When Si-site Sb (Sb_Si) in trigonal Co3Si2 in P-3m1 (1 out of 12) is calculated with WC, the density of states within about 0.4 eV of the Fermi level is 0.526 states/eV per atom.